Calculated properties

DFT (PBEsol) predicts that rock salt-type Al0.67Sc0.33N:Ca,Si (4.17% Ca, 4.17% Si, relative to all cations) (unstressed, disorder represented by a single Al28Sc16Si2Ca2N48 quasirandom cell) (remark: the same calculation in r2SCAN+rVV10 missed its lab check) has an energy relative to the wurtzite phase of 62.8 meV per formula unit.
DFT-LDA gives rock salt-type AlN:Zn,V (33.3% Zn, 16.7% V, relative to all cations) (unstressed, disorder represented by a single Al24Zn16V8N48 quasirandom cell) (remark: the same calculation in r2SCAN+rVV10 missed its lab check) an energy relative to the wurtzite phase of 259.4 meV per formula unit.
DFT (PBEsol) predicts that cubic zinc-blende GaN with 16.7% of the cations substituted by Ca and 16.7% by Ge (unstressed, disorder represented by a single Ga32Ca8Ge8N48 quasirandom cell) (remark: not checked against measurements) has an energy relative to the wurtzite phase of 27.2 meV per formula unit.
r2SCAN+rVV10 predicts that NaCl-type Al0.67Sc0.33N with O substituting 6.25% of the anions, charge-balanced by vacancies on 2.08% of the cation sites (unstressed, disorder represented by a single Al31Sc16N45O3 quasirandom cell) (remark: this method missed its lab check) has an energy relative to the wurtzite phase of 91.0 meV per formula unit.
DFT (PBEsol) gives layered hexagonal (held flat) ZnO with Cd on 16.7% of the cation sites (stress-free, one quasi-random Zn40Cd8O48 cell) (remark: not checked against measurements) an energy relative to the wurtzite phase of 115.3 meV per formula unit.
HSE06 on r2SCAN+rVV10 geometries predicts that sphalerite-structure AlN:Gd (33.3 at.% of cations) (unstressed, disorder represented by a single Al32Gd16N48 quasirandom cell) (remark: not checked against measurements) has an energy relative to the wurtzite phase of 88.5 meV per formula unit.
r2SCAN+rVV10 predicts that Mg/Zr co-substituted AlN in the layered hexagonal phase, kept flat, with cation-site fractions of 25% and 25%, respectively (unstressed, disorder represented by a single Al24Mg12Zr12N48 quasirandom cell) (remark: not checked against measurements) has an energy relative to the wurtzite phase of 43.0 meV per formula unit.
r2SCAN+rVV10 gives NaCl-type GaN with Yb substituting 4.17% of the cations (unstressed, disorder represented by a single Ga46Yb2N48 quasirandom cell) (remark: this method missed its lab check) an energy relative to the wurtzite phase of 817.7 meV per formula unit.
HSE06 on r2SCAN+rVV10 geometries gives sphalerite-structure GaN:Sc (37.5 at.% of cations) (unstressed, disorder represented by a single Ga30Sc18N48 quasirandom cell) (remark: not checked against measurements) an energy relative to the wurtzite phase of 70.1 meV per formula unit.
HSE06 on r2SCAN+rVV10 geometries predicts that Ca/Si co-substituted GaN in the layered hexagonal phase, kept flat, with cation-site fractions of 12.5% and 12.5%, respectively (unstressed, disorder represented by a single Ga36Ca6Si6N48 quasirandom cell) (remark: not checked against measurements) has an energy relative to the wurtzite phase of 420.7 meV per formula unit.
DFT (PBEsol) gives layered hexagonal GaN doped with 8.33 cat% B, held flat (unstressed, disorder represented by a single Ga44B4N48 quasirandom cell) (remark: not checked against measurements) an energy relative to the wurtzite phase of 423.1 meV per formula unit.
r2SCAN+rVV10 gives cubic rocksalt (B1) Al0.67Sc0.33N doped with titanium on 18.8% of the cation sites, charge-balanced by vacancies on 6.25% of the cation sites (unstressed, disorder represented by a single Al20Sc16Ti9N48 quasirandom cell) (remark: this method missed its lab check) an energy relative to the wurtzite phase of -52.0 meV per formula unit.